Crystal; Symmetry; Method; Result
orthorhombic AuGa; Pnma, #62; GGA-PBEsol; "calculated density 12.74 g/cc; DOS(E_F) 0.25 per eV per atom"
defect chalcopyrite HgAl2S4; -; a search for surface states (r2SCAN); "calculated in-gap extent of unoccupied surface states below the bulk CBM 0.00 eV; calculated intrusion of filled surface bands into the bulk gap 0.81 eV; calculated total extent of surface states into the band gap 0.81 eV"